Simulation summary

When the (010) surface plane of Rh2O3(II)-type gallium(III) oxide (5.0 Å slab) is calculated with r2SCAN meta-GGA, the conduction band minimum below the vacuum level is 4.97 eV. As measured, Ga2O3 (C2/m) has an electron affinity of 4 eV (approximate).
When AlB2-type ZrB2 (P6/mmm) is calculated with r2SCAN meta-GGA, the lattice parameter along the a axis is 3.168 Å, the lattice parameter c is 3.551 Å, the mass density is 6.073 g/cm^3, the mean nearest-neighbour distance is 2.069 Å and the minimum interatomic distance is 1.829 Å. Experiment gives ZrB2 (P6/mmm) a = 3.169, c = 3.532 Å (C32) and a density of 6.1 g/cm³ (hexagonal, hP3).
When the (110) surface plane of CoGa2Ru (Fm-3m, No. 225) (8.3 Å slab) is calculated with HSE12s, the work function φ is 4.71 eV.
We ran r2SCAN meta-GGA on Ge6MoTi2 (C222, No. 21) and found that its DOS near EF (about ±0.4 eV) is 0.341 states/eV per atom.